First-principles data

r²SCAN run on cesium sodium titanium oxide Cs₃Na₂Ti₈O₁₈ (Pm) finished: theoretical density = 3.89 g/cm3, cohesive energy (E_coh) = 5.99 eV per atom, DOS at EF = 0.114 per eV per atom
r²SCAN run on Pt-Sn compound Pt₃Sn₂ (Ibam) finished: theoretical density = 14.39 g/cm3, energy above the lowest-energy combination of other phases = 105 meV atom⁻¹, cohesive energy (E_coh) = 5.13 eV per atom, DOS at EF = 0.36 per eV per atom
GGA-PBEsol run on nickel copper germanide NiCu₄₄Ge₅ (Pmm2) finished: theoretical density = 9.12 g/cm3, energy above the lowest-energy combination of other phases = 38 meV atom⁻¹, DOS at EF = 0.32 per eV per atom
r²SCAN run on magnesium tin nitride Mg₃SnN (Pm3̄m) finished: theoretical density = 4.12 g/cm3, energy above the lowest-energy combination of other phases = 91 meV atom⁻¹, cohesive energy (E_coh) = 3.12 eV per atom, DOS at EF = 0.58 per eV per atom
r²SCANh run on BiCu₁₅CdZn₈Ge₇S₃₂ (P1) finished: theoretical density = 4.52 g/cm3
r²SCAN run on apatite-type Ba₅V₃O₁₂F finished: theoretical density = 4.69 g/cm3, energy above the lowest-energy combination of other phases = -3 meV atom⁻¹, cohesive energy (E_coh) = 6.02 eV per atom
r²SCAN run on lanthanum niobium oxide LaNb₃O₉ (P3̄c1) finished: theoretical density = 5.16 g/cm3, cohesive energy (E_coh) = 6.84 eV per atom
r²SCAN+rVV10 run on Al₂SbAs (I4̄2d) finished: theoretical density = 4.04 g/cm3, energy above the lowest-energy combination of other phases = 18 meV atom⁻¹, cohesive energy (E_coh) = 3.74 eV per atom
r²SCAN run on Cu₃SbTe (P4/nmm) finished: theoretical density = 7.55 g/cm3, energy above the lowest-energy combination of other phases = 22 meV atom⁻¹, cohesive energy (E_coh) = 3.32 eV per atom, DOS at EF = 0.41 per eV per atom
r²SCAN+U run on Y₇Ni₈TiOF₃₉ (P2) finished: theoretical density = 4.02 g/cm3, energy above the lowest-energy combination of other phases = 80 meV atom⁻¹
r²SCAN+rVV10 run on tetragonal ZrOS finished: theoretical density = 5.64 g/cm3, energy above the lowest-energy combination of other phases = 8 meV atom⁻¹, cohesive energy (E_coh) = 6.81 eV per atom [observed: ZrOS (cubic, P213): density 4.87 g/cm³]
r²SCAN+rVV10 run on tin molybdenum oxide SnMo₂O₈ (P3̄1c) finished: theoretical density = 4.48 g/cm3, energy above the lowest-energy combination of other phases = 56 meV atom⁻¹, cohesive energy (E_coh) = 5.48 eV per atom
r²SCAN run on RbTaTeO₆ (P2/c) finished: theoretical density = 5.98 g/cm3, energy above the lowest-energy combination of other phases = -82 meV atom⁻¹, cohesive energy (E_coh) = 5.26 eV per atom
r²SCAN run on lutetium aluminum vanadium oxide Lu₃Al₃V₂O₁₂ (Ia3̄d) finished: theoretical density = 6.79 g/cm3, energy above the lowest-energy combination of other phases = 12 meV atom⁻¹, cohesive energy (E_coh) = 6.73 eV per atom
r²SCAN+rVV10 run on mercury germanide Hg₃Ge₁₇ (Fd3̄m) finished: theoretical density = 6.77 g/cm3, energy above the lowest-energy combination of other phases = 45 meV atom⁻¹, cohesive energy (E_coh) = 3.52 eV per atom
r²SCAN run on lead molybdenum oxide Pb₁₅MoO₁₆ (I4mm) finished: theoretical density = 8.58 g/cm3, cohesive energy (E_coh) = 4.12 eV per atom
GGA-PBEsol run on rubidium titanium nitride RbTi₃N₄ (R3̄m) finished: theoretical density = 5.24 g/cm3, energy above the lowest-energy combination of other phases = 81 meV atom⁻¹, DOS at EF = 0.32 per eV per atom
r²SCAN run on ZrTa4H2S (P4/nmm) finished: theoretical density = 11.84 g/cm3, energy above the lowest-energy combination of other phases = 123 meV atom⁻¹, cohesive energy (E_coh) = 6.13 eV per atom, DOS at EF = 0.60 per eV per atom
r²SCAN+rVV10 run on KGaSe2 (I4/mcm) finished: theoretical density = 4.33 g/cm3, energy above the lowest-energy combination of other phases = 16 meV atom⁻¹, cohesive energy (E_coh) = 3.45 eV per atom
r²SCAN run on ScHf₄Ir₂Cu₃Sn₅ (C2) finished: theoretical density = 10.52 g/cm3, energy above the lowest-energy combination of other phases = -57 meV atom⁻¹, cohesive energy (E_coh) = 5.39 eV per atom
GGA-PBEsol run on lanthanum titanium vanadium nitride LaTi₃VN₅ (Pmmn) finished: theoretical density = 6.32 g/cm3, energy above the lowest-energy combination of other phases = 75 meV atom⁻¹, DOS at EF = 0.40 per eV per atom
GGA-PBEsol run on BaAl4 (I4/mmm) finished: theoretical density = 3.55 g/cm3, energy above the lowest-energy combination of other phases = -90 meV atom⁻¹, DOS at EF = 0.26 per eV per atom [observed: density 3.54 g/cm³ (X-ray density)]
r²SCAN+U+rVV10 run on Fe9Si13O29(OH)9N (P1) finished: theoretical density = 2.88 g/cm3, energy above the lowest-energy combination of other phases = 37 meV atom⁻¹
r²SCAN run on ReB2-type MnB₂ finished: theoretical density = 5.51 g/cm3, cohesive energy (E_coh) = 5.41 eV per atom, DOS at EF = 0.23 per eV per atom [observed: MnB2 (P6/mmm): density 5.3 g/cm³]